Calculated properties

formula; space group; case; method; remark; result
Nb12Ga6BC5; P-31m; -; SevenNet-l3i5 (machine-learned potential); -; formation energy per atom -0.54 eV/atom
Ca1 S2 Se2 Sr1; Pnc2; -; GLLB-SC; -; reciprocal of the direction-averaged inverse hole effective mass 0.545 m0
lanthanum yttrium lutetium oxide (La2YLu3O9); P3m1; Lu-site Ba (BaLu) (site 2 of 3), substitution level 1/9; r²SCAN+D3(BJ); -; "calculated widest gap in the density of states around EF 4.172 eV; calculated ε(lowest unoccupied) − ε(highest occupied) 0.000 eV"
Ba2CaCu2ZnO6; P4/mmm; (101) surface, 11.0 Å film; HSE12s; -; calculated band-gap energy 0.00 eV
Ti2GaGe3; Amm2; neutral Ti vacancy (site 1 of 2), 54-atom cell, from the pure elements; PBEsol; -; formation energy 2.84 eV
gadolinium lutetium oxide (GdLuO3); Pnma; -; PBEsol+SOC; -; "highest spin magnetic moment among all atomic sites 6.738 μ_B; largest single-atom μ_orb (magnitude) 0.018 μ_B"
In2 S1 Se2; C2/m; -; HISS; doubtful; reciprocal of the direction-averaged inverse hole effective mass 0.699 m0
gold antimonide (Au3Sb2); Ibam; (010)-oriented surface, 5.7 Å thick layer; LDA; -; calculated band-gap energy 0.00 eV